{"formula": "GeNb2Mo2S8", "sg": "P2_1/c", "xc": "r2SCAN+rVV10", "modulus of rigidity [GPa]": 48, "Young's modulus E [GPa]": 117}
{"formula": "AlCuLi", "sg": "P-3m1", "xc": "r²SCAN", "modulus of rigidity [GPa]": 39.5, "Young's modulus E [GPa]": 99.9}
{"formula": "Ba3Cu2In2O5Se2", "sg": "I4/mmm", "xc": "r²SCAN", "modulus of rigidity [GPa]": 36, "Young's modulus E [GPa]": 95}
{"formula": "Na2La2Ag(BO3)3", "sg": "Ima2", "xc": "r²SCAN", "modulus of rigidity [GPa]": 43, "Young's modulus E [GPa]": 111}
{"formula": "Pt2InSe3", "sg": "P-3m1", "xc": "r²SCAN", "modulus of rigidity [GPa]": 28, "Young's modulus E [GPa]": 71}
{"formula": "Ni12TaGe3", "sg": "P4/mmm", "xc": "GGA-PBEsol", "modulus of rigidity [GPa]": 100, "Young's modulus E [GPa]": 261}
{"formula": "alpha-GaO2H", "xc": "r²SCAN", "modulus of rigidity [GPa]": 83, "Young's modulus E [GPa]": 207}
{"formula": "Ga2InZnAs3Te", "sg": "Pmn2_1", "xc": "r2SCAN+rVV10", "modulus of rigidity [GPa]": 35, "Young's modulus E [GPa]": 90}
{"formula": "W2HfCsSi6N12", "sg": "P-62m", "xc": "r²SCAN", "modulus of rigidity [GPa]": 52, "Young's modulus E [GPa]": 135}
{"formula": "InCdNaI2Br2", "sg": "Pnma", "xc": "r²SCAN", "modulus of rigidity [GPa]": 7, "Young's modulus E [GPa]": 19}
{"formula": "AlSiCN", "sg": "Pmc2_1", "xc": "r²SCAN", "modulus of rigidity [GPa]": 163, "Young's modulus E [GPa]": 391}
{"formula": "NbTiB4", "sg": "Pmmm", "xc": "LDA", "modulus of rigidity [GPa]": 260, "Young's modulus E [GPa]": 605}
{"formula": "Ta8NiPd", "sg": "P4/mmm", "xc": "r²SCAN", "modulus of rigidity [GPa]": 58, "Young's modulus E [GPa]": 159}
{"formula": "Ba3Sc2Te2O12", "sg": "Pn-3m", "xc": "r²SCAN", "modulus of rigidity [GPa]": 97, "Young's modulus E [GPa]": 240}
{"formula": "Cu6AgO8", "sg": "Fm-3m", "xc": "r²SCAN", "modulus of rigidity [GPa]": 29, "Young's modulus E [GPa]": 80}
{"formula": "Cu3AgI4", "sg": "R3m", "xc": "r²SCAN", "modulus of rigidity [GPa]": 12, "Young's modulus E [GPa]": 32}